Calculated properties

a-InGaZnO (In:Ga:Zn = 1:1:2), O atom (bonded to 2 In and 2 Zn; 3.17 Å from the defect) at an O vacancy holding two H (charge 0; as two H on metals; the missing O was bonded to 1 In, 1 Ga and 2 Zn; nearest metals In at 1.9 Å, Zn at 2.4 Å, Zn at 2.4 Å, Ga at 2.7 Å and Zn at 3.4 Å) by r2SCAN (remark: not checked against measurements; a learned potential made the glass; includes a lasting rearrangement of the glass; with the core hole its sign may differ) -> initial-state O 1s core-level binding energy shift relative to the O average in the defect-free film 0.45 eV, O 1s binding energy shift without final-state effects, relative to the same atom in the absence of the defect 0.00 eV
amorphous oxide of Ga and Zn in the atomic ratio 1:5, Zn atom (neighbours O at 1.98, 2.02, 2.07 and 2.11 Å; H at 1.78 Å; nearest metal Zn at 2.94 Å; 1.78 Å from the defect) at interstitial H (charge 0; as H on metal; nearest metals Zn at 1.7 Å, Zn at 1.8 Å, Zn at 3.1 Å, Zn at 3.3 Å and Ga at 3.3 Å) by HSE06 on r2SCAN geometries (remark: a learned potential made the glass; the structure isn't a minimum in HSE06; the isotropic part lacks core polarization; this form is never the stable one in HSE06) -> ⁶⁷Zn Fermi contact coupling constant -70.3 MHz, principal value of A(⁶⁷Zn) with the smallest magnitude -61.7 MHz, principal ⁶⁷Zn HFCC (middle in magnitude) -64.3 MHz, principal value of A(⁶⁷Zn) with the largest magnitude -84.8 MHz